First-principles data

Ge in Fd-3m, in compression along [111], other stresses relaxed by r2SCAN => Ge–Ge bond length (most elongated bond, 10% compressive strain) 2.446 Å, Ge–Ge bond length (most elongated bond, 12% compressive strain) 2.449 Å, Ge–Ge bond length (most elongated bond, 14% compressive strain) 2.453 Å, Ge–Ge bond length (most elongated bond, 16% compressive strain) 2.457 Å, Ge–Ge bond length (most elongated bond, 17.4% compressive strain) 2.463 Å, Ge–Ge bond length (most elongated bond, 18% compressive strain) 2.467 Å
N vacancy close to the GaN(0001)/Al2O3 interface, interface 2: N-polar GaN(000-1) against Al2O3, site 0.9 Å into GaN with 1 Al and 3 Ga neighbours by HSE06 (remark: one site in one model; this method missed its lab check) => 69Ga isotropic hyperfine interaction at the main spin-bearing atom, charge state 0 2442.0 MHz
amorphous InGaZnO4 of low density (4.75 g/cm³), In atom (bonded to 6 O at 2.06 to 2.56 Å), defect-free, quenched sample 1 by r2SCAN (remark: such values missed their lab check, which had only other elements; a learned potential made the glass) => C_Q (e²qQ/h) of ¹¹⁵In 360 MHz, asymmetry ηQ of the quadrupole coupling tensor 0.44
clean TiN(100), reaction Ru(tmm)(CO)3 → Ru(tmm)(CO)2* + CO* (Ru(tmm)(CO)3 = tricarbonyl(trimethylenemethane)ruthenium) at a full inhibitor layer of CF3COOH (bound by CF3COOH → C2O2F3* + ½ H2; 5.6 per nm²), in-plane cell area 1.78 nm², pressure of the gas 10 Pa by transition-state theory on r²SCAN+rVV10 (remark: not checked against measurements; from a constrained structure, not a true saddle; its electronic state is in doubt; with estimated vibrations) => activation energy for reaction out of the adsorbed state from the Arrhenius equation at 250 °C 5.60 eV, log10 A (s⁻¹), reaction from the adsorbed state, 250 °C 11.3, common logarithm of the forward reaction rate coefficient (per second, from the adsorbed state) at 250 °C -42.7
a-HfO2 surface, no adsorbates, reaction Hf(CH3COO)2* + CH3COOH(g) → Hf(CH3COO)3* + H* (on O) at a top Hf atom (originally bonded to 5 O), 1.19 nm^2 surface supercell by ωB97M-V//r²SCAN+rVV10 (remark: not checked against measurements; a state may be metastable; one patch of a glass that a learned potential made) => ΔE_uptake of the ligand -1.19 eV
balanced reaction Mo(CH2CHCHCH2)3(g) + 12 NH3(g) ⟶ Mo(s) + 21 H2(g) + 12 HCN(g) by ωB97M-V with measured sublimation enthalpies (remark: this method missed its lab check) => enthalpy of reaction at 298 K 19.52 eV
loss of one F atom from adsorbed PF2O to the Ir(111) surface, leaving PFO* and F* by harmonic transition-state theory on optB88-vdW//rev-vdW-DF2 (remark: the same calculation in rev-vdW-DF2 missed its lab check on barriers) => log10(kf/s⁻¹) at 200 °C -1.9, log10(kf/s⁻¹) at 300 °C 0.7, log10(kf/s⁻¹) at 400 °C 2.5, log10(k_rev/s⁻¹) at 300 °C, per site at unit coverages 6.7
the aqueous cleavage of the Si-N bond of Si(NH2)3-N(SiH3)2 (a cluster model of silicon nitride) by water, 3 further explicit waters, in pure water, associative path by LC-ωPBE-D3(BJ)/SMD//B3LYP-D4 (remark: this method missed its lab check; in ωB97M-V/SMD it lies below a neighboring minimum, so is no barrier from that side) => free energy of the hydrogen-transfer transition state TS2 with respect to the isolated reactants at 25 °C 44.5 kJ/mol
polar orthorhombic (Pca21) HfO2 with Ni on 3.12% of the cation sites and compensating vacancies on 1.56% of the O sites, stress-free, one quasi-random Hf31NiO63 cell, uniform polarization reversal with the polar and spacer layers swapping roles by PBEsol (remark: not checked against measurements) => energy offset of the reversed-polarization state from the starting state, without dopant migration 22.0 meV per formula unit, half of the polarisation reversal 2P_s along the c-axis 50.5 μC cm⁻²
polar orthorhombic HfO2 whose cation sites are 3.12% Y and 3.12% Sc, with 1.56% of the O sites vacant to compensate, σ = 0, single SQS configuration, Hf30YScO63 by HSE06 (remark: not checked against measurements) => mean electronic dielectric constant 4.36
Ag-for-Ru substitution at the Σ5 (310)[001] symmetric tilt grain boundary in RuAl of CsCl type, one Ru atom replaced by solute per 0.84 nm² of GB, 0.6 Å from the boundary plane by r2SCAN (remark: not checked against measurements) => E_seg relative to a substitutional site in bulk RuAl (negative if bound) 0.47 eV
reaction 19/6 NiAl(s) + NiCl2(g) → 5/6 Ni5Al3(s) + 2/3 AlCl3(s) by r²SCAN+rVV10//rev-vdW-DF2 (remark: this method missed its lab check, putting depositions too far uphill) => ZPE-uncorrected reaction energy (electronic energies only) -3.54 eV, ΔG_rxn (200 °C, each gas at 1 bar) -2.46 eV, ΔG_rxn (300 °C, each gas at 1 bar) -2.25 eV, ΔG_rxn (400 °C, each gas at 1 bar) -2.04 eV
Cu/Re/Cu trilayer of fcc Cu(111) and hcp Re(0001), the Re being 4 atomic planes thick, bottom/middle/top, surface cell ratio 16:13:16, ε_max = 1.1%, in-plane rotation of close-packed rows between adjacent crystals 14° (lower interface), 14° (upper interface), leads co-oriented by PBEsol (remark: the same calculation in r2SCAN missed its lab check; an idealized interface) => Re/upper Cu interface work of adhesion 3.54 J/m^2
an extra Al atom in silicon-rich hydrogenated amorphous silicon nitride (SiN:H) with 13% H, charge +1, mean over cells by DD-PBE0 on r²SCAN geometries (remark: not checked against measurements; the glass is a bond-switching model) => energy barrier to migrate 10 Å from the most stable site 3.35 eV
O at the coincidence interface of Ir(111) with Al-terminated α-Al2O3(0001), one solute atom per 0.77 nm², matched at 3:1 surface cells, rotated by 30°, Al2O3 strained by -1.1% and -1.1% by PBEsol (remark: the same calculation in r2SCAN missed its lab check; an idealized interface, with no sites tried inside the Al2O3; the cell's two interfaces act on each other across the thin layer) => change in Griffith work of interfacial separation per solute atom (Rice-Wang, negative if embrittling), solute on the iridium fracture surface -2.21 eV
orthorhombic Pca2₁ ZrO2, (001) film, εxx = εyy = +1% by r²SCAN+rVV10 => crystal volume per cation-sublattice site 34.37 Å^3, average anion off-centring along the polar direction, relative to the fluorite sites 0.277 Å, (σxx + σyy)/2 with z along the plane normal, tensile positive 4.3 GPa
hydrogenated amorphous silicon carbonitride (SiCN:H) with 39% H (modelled as Si36N22C28H54), reaction Si-N + HF → Si-F + H-N of one molecule with one Si-N bond, at one 1.76 Å bond picked for a low transition state, with the attacked Si bonded to 1 H, 1 N and 2 C, and the leaving N to 3 Si at angles of 106° and 117° to the bond by r²SCAN+rVV10 (remark: this method missed its lab check on reaction energies; the glass is a bond-switching model) => ΔG_rxn (25 °C, each gas at 1 bar) -0.79 eV, ΔG_rxn (400 °C, each gas at 1 bar) -0.24 eV, ΔG_rxn (900 °C, each gas at 1 bar) 0.47 eV
beta-N4Si3, Nb substitutional on Si (Nb_Si), global-minimum configuration found for each charge state by HSE06 (remark: not checked against measurements) => relaxation volume in charge state 0 10.5 Å^3
interstitially dissolved H at the (110) twin boundary in NiSi of MnP type, solute coverage of one atom per 0.68 nm² by RPBE (remark: not checked against measurements; the fracture surfaces are metastable) => Rice-Wang embrittlement energy per solute atom, signed negative for embrittlers and positive for cohesion enhancers, solute not redistributed after cleavage -1.17 eV
a-SiO2 with a surface OH coverage of 4.1 per nm², H2 adsorbed on a full inhibitor layer of pivalic acid (bound by tBuCOOH + OH* → C5H9O2* + H2O; 2.8 per nm²), simulation cell cross-section 1.45 nm² by ωB97M-V//r²SCAN+rVV10 (remark: r2SCAN+rVV10 missed its lab check on layers' densities and losses; one patch of a glass that a learned potential made; the slab has a lower form) => adsorption energy for molecular (undissociated) adsorption, negative if favorable -0.13 eV
gas-phase dissociative ionization e⁻ + MoPhCl5 → MoPhCl4 + Cl⁺ + 2 e⁻ by PBE0-D3(BJ)//ωB97X-D3(BJ) (remark: not checked against measurements) => thermochemical reaction threshold ΔE(0 K) 14.13 eV
reaction CoCp2* → Co(Cp)* + (Cp)* on Al/Co-terminated CoAl(110) by harmonic transition-state theory on r²SCAN+rVV10//rev-vdW-DF2 (remark: the same calculation in rev-vdW-DF2 missed its lab check on barriers; the saddle has no imaginary mode on a rigid slab; the energy of spin polarization is rev-vdW-DF2's; DFT didn't follow the whole path; the slab's lower magnetic state isn't used) => log10 γ at 300 °C, γ = reaction probability per gas-surface collision -1.8
EI fragmentation Si(OH)3 + e⁻ → [OH]⁺ + Si(OH)2 + 2e⁻ (gas phase) by B2GP-PLYP-D3(BJ)//ωB97X-D3(BJ) (remark: not checked against measurements) => thermochemical reaction threshold ΔE(0 K) 16.34 eV
single Ru adatom on Ti-substituted Co(0001) (Ti in 1/4 of the top layer) by RPBE (remark: the added element's arrangement is assumed) => shortest adatom–Ti bond length at the saddle point of the hop with the lowest activation energy 2.26 Å, Δz from the clean surface's topmost atom, at the saddle point of the hop with the lowest activation energy 1.58 Å, QTAIM (Bader) charge at the saddle point of the lowest-barrier hop -0.40 e, adatom local spin magnetic moment, magnitude, by Hirshfeld analysis at the saddle of the minimum-barrier hop 1.11 Bohr magnetons